Q: What does rev-vdW-DF2 give for the reaction SiI2N(CH3)2* → N(CH3)2* + SiI2* on Si-terminated NbSi2(10-12) (remark: this method missed its lab check)?
A: The activation barrier from the adsorbed reactant is 0.50 eV.

Q: What does r2SCAN with HSE06 band edges give for Sb on Zn's site in ZnInGaO4 (space group R3m) (in the growth that favours it most, with chemical potentials relative to the elements of 0 eV for Sb and -0.92 eV for Zn) (remark: not checked against measurements)?
A: The formation energy with Fermi level at valence band top (charge +2) is -3.44 eV and the formation energy with Fermi level at valence band top (charge +1) is -1.23 eV.

Q: What does r2SCAN meta-GGA give for an O atom (bonded to 3 Ga; 3.87 Å from the defect) at an O vacancy (charge +2; the missing O was bonded to 3 Ga; nearest metals Ga at 2.0 Å, Ga at 2.1 Å, Ga at 2.5 Å, In at 3.0 Å and Ga at 3.3 Å) in amorphous In-Ga mixed oxide with a molar In-to-Ga ratio of 1:5 (remark: not checked against measurements; a learned potential made the glass; without the cell's charged background, about 0.2 eV higher per unit of positive charge; with the core hole its sign may differ)?
A: The initial-state O 1s binding-energy shift (relative to its element's mean in the defect-free film) is 0.76 eV and the initial-state O 1s binding-energy shift (relative to the same atom without the defect) is 0.01 eV.

Q: What does HSE06 (relaxed in HSE06) give for H at an interstitial site in amorphous In-Zn oxide (In:Zn = 5:1 at. ratio) (174-atom sample no. 1, Fermi level at the conduction band minimum, against ½H2) (remark: a learned potential made the glass; not checked against measurements; includes a lasting rearrangement of the glass)?
A: The formation energy at the most stable site (charge -1, as a hydroxyl beside two trapped electrons) is 0.07 eV.

Task: estimate the PBE0-D3(BJ) on r2SCAN+rVV10 geometries result for one He atom in organosilicate glass (SiCOH) with one methyl group to each Si (modelled as Si22C22O33H66) (at one cell's bottleneck, centred 1.49 Å from the nearest atom of the undisturbed glass, closest contact He to H 2.26 Å) (remark: not checked against measurements; the glass is a bond-switching model).
Answer: barrier to permeation (highest point of the easiest path through the glass, relative to the free gas) 0.19 eV and barrier to diffusion (highest point of the easiest path through the glass, relative to the lowest site) 0.23 eV

Task: estimate the r2SCAN ΔSCF on r2SCAN+rVV10 geometries result for an O atom (in ClMoO2; bonded to Mo, and to Ti of the surface) of the adsorbed product of the step MoO2Cl2 → MoO2Cl* + Cl* on clean rutile TiO2(110) surface (coverage 0.87 per nm²) (remark: not checked against measurements; the product may have lower forms).
Answer: core-level O 1s binding-energy shift (relative to O bonded to Mo in gaseous MoO2Cl2) -2.13 eV, initial-state part of the O 1s shift (relative to O bonded to Mo in gaseous MoO2Cl2) -0.20 eV and final-state (screening) part of the O 1s shift (relative to O bonded to Mo in gaseous MoO2Cl2) -1.93 eV

Task: estimate the r2SCAN+rVV10 result for an adatom of K on free-standing monolayer 2H-MoTe2 (remark: a carrier spreads over the cell; such values missed their lab check).
Answer: transition level above valence band (0/-1) 1.44 eV, transition level below conduction band (0/-1) -0.27 eV and transition level relative to the vacuum level (0/-1) -3.63 eV

Q: What does r2SCAN+rVV10 give for Pt2 on S-deficient monolayer MoS2 (freestanding, one S vacancy per 16 top S sites) (lowest form found, unreacted with the surface) (remark: this method missed its lab check; each separated part has a vacancy of its own; a much lower form may have been missed; the flat form isn't level)?
A: The binding energy per atom against isolated adatoms (positive if bound) is -1.19 eV and the energy to detach one atom as an isolated adatom is -2.37 eV.

Task: estimate the r2SCAN meta-GGA result for a hydrogen interstitial in indium phosphide (InP) (in its lowest form at each charge).
Answer: lowest principal value of the elastic dipole (positive if it expands the crystal) (charge +1, Fermi level at the valence band top) 5.1 eV, middle principal value of the elastic dipole (positive if it expands the crystal) (charge +1, Fermi level at the valence band top) 5.1 eV and highest principal value of the elastic dipole (positive if it expands the crystal) (charge +1, Fermi level at the valence band top) 7.8 eV

Q: What does HSE06 on r2SCAN geometries give for zinc-blende SiC (3C, F-43m) with 3.12% As substitution on the C sublattice (1.5×10²¹ dopants/cm³) (periodic array of neutral dopants, at the undoped r2SCAN lattice, no spin-orbit coupling) (remark: not checked against measurements)?
A: The number of free electrons per dopant is 1 and the calculated band gap of the undoped host is 2.223 eV.

Q: What does r2SCAN meta-GGA give for Si-substituted InAs (F-43m, 3.12% Si occupancy on the In site, 5.6×10²⁰ cm⁻³) (periodic array of neutral dopants, at the undoped r2SCAN+rVV10 lattice, no spin-orbit coupling) (remark: the same calculation in HSE06 missed its lab check)?
A: The calculated change in the band gap on doping (between the host-like band edges) is -0.064 eV.

Q: What does LAK on r2SCAN geometries give for an In atom (bonded to 6 O; 3.65 Å from the defect) at an O vacancy holding one H (charge -1; as H on metal; the missing O was bonded to 3 In and 1 Zn; nearest metals Ga at 1.6 Å, In at 1.7 Å, In at 2.4 Å, Zn at 3.0 Å and In at 3.6 Å) in a-InGaZnO (In:Ga:Zn = 2:1:1) (remark: such values missed their lab check, which had only other elements; a learned potential made the glass; metals trap two of the electrons, and in HSE06 such forms are almost never as stable as charge +1)?
A: The quadrupole coupling C_Q of ¹¹⁵In is -124 MHz.

Q: What does RPBE give for C at the asymmetric grain boundary (Σ75, 52.2°, (3 -4 0)/(2 -11 10)) in face-centered cubic Cu (lowest arrangement found, 4.17 solute atoms per nm²) (remark: not checked against measurements; the solute changed the boundary's structure; a lower structure may exist)?
A: The segregation energy from its most stable site in bulk Cu (negative if bound) (mean per solute atom) is -1.14 eV.

Q: What does r2SCAN+rVV10 give for an O vacancy in the interfacial region of orthorhombic Hf0.5Zr0.5O2(100) on amorphous SiO2 (0.6 Å into the amorphous SiO2 from interface 1, total charge 0, reaction: among the atoms of the O vacancy + H2, a step that breaks Zr-H, Hf-H and Si-H and forms Zr-H, Hf-H and Si-H) (remark: one path at one site in one model; not checked against measurements)?
A: The reaction energy (final less initial state) is 0.00 eV.

Task: estimate the HSE06 hybrid DFT result for a phosphorus-on-nitrogen substitution in β-silicon nitride (space group P63/m) (on the N site with 3 Si neighbours at a mean 1.73 Å, net spin 0 μB at charge +2 and 1 μB at charge +1) (remark: one charge is never the lowest (negative U); such barriers missed their lab check, and real ones can be far lower).
Answer: Marcus capture barrier (electron capture at charge +2) 0.70 eV, classical capture barrier from the configuration-coordinate curves (hole capture at charge +1) 0.00 eV and Marcus capture barrier (hole capture at charge +1) 0.00 eV

Q: What does rev-vdW-DF2 give for the CH(SiCl)CHCHCHCH ring adsorbed on the silicon-terminated (210) face of TiSi (axes ordered b < c < a)?
A: The shortest bond from adsorbate Cl to surface Ti is 2.54 Å, the shortest bond from adsorbate Si to surface Si is 2.37 Å, the shortest bond from adsorbate Si to surface Ti is 2.47 Å, the Cl-Si bond length within the adsorbate is 2.28 Å, the Si-C bond length within the adsorbate is 1.97 Å and the longest C-C bond length within the adsorbate is 1.49 Å.

Task: estimate the DFT-LDA result for wurtzite GaN with Gd on 33.3% of the cation sites ((0001) film at 0% biaxial strain, one quasi-random Ga32Gd16N48 cell) (remark: not checked against measurements).
Answer: electromechanical coupling kt² 8.6 %

Q: What does r2SCAN meta-GGA give for cubic gallium arsenide (GaAs) (space group F-43m) (in shear on (111) along [11-2], other stresses relaxed)?
A: The shear modulus (at small strain) is 39 GPa.

Task: estimate the CCSD(T)//ωB97X-D3(BJ) result for the ZnBr⁺ + Br + 2e⁻ channel in electron ionization of gaseous ZnBr2 (remark: not checked against measurements).
Answer: thermochemical threshold energy at 0 K 12.54 eV

Task: estimate the scalar-relativistic r2SCAN result for an isolated neutral In–Bi atom pair (lowest electronic state found).
Answer: highest occupied orbital energy (0.9 Å apart) -1.83 eV, highest occupied orbital energy (1 Å apart) -3.21 eV, highest occupied orbital energy (1.1 Å apart) -5.78 eV, highest occupied orbital energy (1.2 Å apart) -6.86 eV, highest occupied orbital energy (1.3 Å apart) -6.66 eV and highest occupied orbital energy (1.4 Å apart) -6.34 eV

Task: estimate the r2SCAN+rVV10 result for the reaction MoCl5 → MoCl4* + Cl* at a full inhibitor layer of 1,2,4-triazole (bound by triazole → C2H2N3* + ½ H2; 5.6 per nm²) on bare TiN(100) surface (1.78 nm² cell) (remark: its electronic state is in doubt).
Answer: Bader charge of the reacting Ti atom at the transition state 1.99 e, Bader charge of the reacting Mo atom at the transition state 1.98 e and Bader charge of the reacting Cl atom at the transition state -0.68 e

Q: What does DFT-LDA give for polar orthorhombic (Pca21) ZrO2 with Ti on 6.25% of the cation sites ((001) film at +2% biaxial strain, one quasi-random Zr30Ti2O64 cell, single domain, axis 1 the long one and 3 along the polarization as counted from fluorite) (remark: not checked against measurements)?
A: The elastic constant C11 is 253 GPa, the elastic constant C22 is 350 GPa, the elastic constant C33 is 335 GPa, the elastic constant C23 is 105 GPa, the elastic constant C13 is 74 GPa and the elastic constant C12 is 73 GPa.

Q: What does RPBE//r2SCAN+rVV10 give for the etch step *MoO2 + *Cl → MoO2Cl(g) (the Mo is an adatom, and takes Cl from the terrace) on (110) surface of molybdenum carrying 5.4 Cl per nm² on the terrace (1.12 nm² cell) (remark: not checked against measurements; the initial surface has a lower form; the product is barely a minimum)?
A: The reaction energy (to the adsorbed products, before desorption) is 0.19 eV.

Task: estimate the HSE06 ΔSCF result for a C atom (bonded to 1 C at 1.29 Å and 3 Si at 1.95 to 2.04 Å; bonded to the added C; 3.4 Å into the 4H-SiC from the interface at the C face (000-1) of 4H-SiC) at interstitial C (charge +2; 2.3 Å into the 4H-SiC from the interface at the C face (000-1) of 4H-SiC) in a stack of SiO2 on the polar faces of 4H-SiC (remark: atoms' shifts narrowly missed their lab check; one small model of the interface).
Answer: core-level C 1s binding-energy shift (relative to the mean line inside the 4H-SiC without the defect) 3.01 eV